Calculated properties

Q: What does r²SCAN give for P incorporated on the Si site in amorphous O0.6667Si0.3333 (averaged over sites, E_F = E_VBM, chemical potentials from black P and bulk Si) (remark: the same calculation in HSE06 failed its lab check; a learned potential made the glass)?
A: The formation energy for q = +1 is -0.01 eV, the formation energy for q = 0 is 4.83 eV and the formation energy for q = -1 is 9.06 eV.

Task: estimate the r²SCAN+rVV10 result for amorphous Zn0.6Ge0.2W0.2O1.6 (remark: a learned potential made the glass).
Answer: volumetric mass density 5.72 g/cc